Computed values

Ca₂Cu₄Si₃P (#99) was studied in WC, where its density of states N(E) averaged over approximately E_F ± 0.4 eV equals 0.259 states/eV per atom.
O replacing N (O_N) (site 3 of 3) in Ti₈Al₂CN₅ (#164) (5% O-doped) was studied in HSE, where its density of states N(E) averaged over approximately E_F ± 0.4 eV equals 0.230 states/eV per atom.
A neutral S-on-Pt antisite (next to 5 Se and 1 Te) in Pt4SSe4Te3 (Cm) (24-atom cell) was studied in BEEF-vdW, where its density of states N(E) averaged over approximately E_F ± 0.4 eV equals 0.301 states/eV per atom.
beta′-Mg₉Si₅ was studied in BEEF-vdW, where its density of states N(E) averaged over approximately E_F ± 0.4 eV equals 0.111 states/eV per atom.
Within r²SCAN-L, a neutral vacancy on the Ta sublattice (V_Ta) (site 2 of 2) in Hf₂Ta₂Se₇Te (#6) (24-site supercell) is found to have a density of states N(E) averaged over approximately E_F ± 0.4 eV of 0.320 states/eV per atom.
Within HSE06+D3(BJ), a neutral Sn self-interstitial (Snᵢ) in TaSn₂S₄Se₂ (#164) (36-site supercell) is found to have a density of states N(E) averaged over approximately E_F ± 0.4 eV of 0.204 states/eV per atom.
ordered Zr₀.₈Ti₀.₂N (#87) was studied in HSE, where its density of states N(E) averaged over approximately E_F ± 0.4 eV equals 0.320 states/eV per atom.
Within HISS, Hf₃AlN (#63) is found to have a density of states N(E) averaged over approximately E_F ± 0.4 eV of 0.365 states/eV per atom.